Calculated properties

When an ordered monolayer of the sulfonic acid C6H6O3S (R-SO3H → RSO3* + H*, R = phenyl, H* on a surface anion) on bare (0001) surface of α-Al2O3 is calculated with r²SCAN+rVV10 on rev-vdW-DF2 geometries (remark: not checked against measurements; a small difference, which magnifies errors), the reaction energy per added molecule (on going from 2.56 to 3.41 per nm², negative if favourable) is -2.5 eV. We ran optB88-vdW on rev-vdW-DF2 geometries on an ordered monolayer of the silanetriol C12H12O3Si (O-H* + R-Si(OH)3 → O-Si(OH)2R* + H2O, R = biphenyl-4-yl) on hydroxylated α-quartz SiO2(0001) (9.7 geminal silanols/nm²) (remark: not checked against measurements; the silanes aren't cross-linked; a small difference, which magnifies errors; at one density or more, includes a rearrangement of the surface) and found that its reaction energy per added molecule (on going from 3.25 to 4.87 per nm², negative if favourable) is -0.9 eV. When an ordered monolayer of the sulfonic acid C12H26O3S (R-SO3H → RSO3* + ½ H2, R = dodecyl) on bare Cu(111) surface is calculated with r²SCAN+rVV10 on rev-vdW-DF2 geometries (remark: not checked against measurements; a small difference, which magnifies errors), the reaction energy per added molecule (on going from 3.64 to 4.55 per nm², negative if favourable) is -2.4 eV and the reaction energy per added molecule (on going from 4.55 to 5.21 per nm², negative if favourable) is -1.9 eV. We ran optB88-vdW on rev-vdW-DF2 geometries on an ordered monolayer of the phosphonic acid C11H25O4P (R-PO(OH)2 → RPO3H* + ½ H2, R = 11-hydroxyundecyl) on bare Mo(110) surface (remark: not checked against measurements; a small difference, which magnifies errors) and found that its reaction energy per added molecule (on going from 3.58 to 4.09 per nm², negative if favourable) is -5.4 eV and its reaction energy per added molecule (on going from 4.09 to 4.77 per nm², negative if favourable) is -5.0 eV. When an ordered monolayer of the thiol C12H10S (R-SH → RS* + ½ H2, R = biphenyl-4-yl) on bare (100)-oriented TiN surface is calculated with BEEF-vdW on rev-vdW-DF2 geometries (remark: not checked against measurements; a small difference, which magnifies errors), the reaction energy per added molecule (on going from 3.20 to 3.74 per nm², negative if favourable) is -0.4 eV and the reaction energy per added molecule (on going from 3.74 to 4.48 per nm², negative if favourable) is 0.2 eV. We ran r²SCAN+rVV10 on an inhibitor layer of butanethiol (bound by BuSH + F* → C4H9S* + HF) on amorphous HfO2 with a surface F density of 6.7 nm⁻² (A = 1.19 nm² per cell) (remark: this method missed its lab check on layers' densities and losses; one patch of a glass that a learned potential made; sensitive to the site; the slab has a lower form; this layer may not form) and found that its reaction energy per added molecule (from 0 to 0.8 per nm²) is 0.01 eV, its reaction energy per added molecule (from 0.8 to 1.7 per nm²) is 0.29 eV, its reaction energy per added molecule (from 1.7 to 2.5 per nm²) is 0.25 eV and its reaction energy per added molecule (from 2.5 to 3.3 per nm²) is 0.68 eV. When an ordered monolayer of the carboxylic acid C9H18O2 (R-COOH → RCOO* + ½ H2, R = octyl) on bare W(110) surface is calculated with BEEF-vdW on rev-vdW-DF2 geometries (remark: not checked against measurements; a small difference, which magnifies errors; at one density or more, a carboxylate has bent over, and binds through its carbon too), the reaction energy per added molecule (on going from 3.54 to 4.04 per nm², negative if favourable) is -2.1 eV and the reaction energy per added molecule (on going from 4.04 to 4.72 per nm², negative if favourable) is -3.8 eV. We ran rev-vdW-DF2 on an ordered monolayer of the thiol C6H6S (R-SH → RS* + ½ H2, R = phenyl) on bare Ru(0001) surface (remark: not checked against measurements; a small difference, which magnifies errors) and found that its reaction energy per added molecule (on going from 3.17 to 3.97 per nm², negative if favourable) is -1.2 eV and its reaction energy per added molecule (on going from 3.97 to 4.54 per nm², negative if favourable) is -2.3 eV.